Crystal, Theory, Work per unit area to separate the interface into two free surfaces [J/m^2], Shortest nearest-neighbour distance across the interface [Å], Work function of La minus that of AcH2 [eV]
cubic La (111) on an AcH2 (111) substrate, r2SCAN+rVV10, 1.35, 2.50, 1.03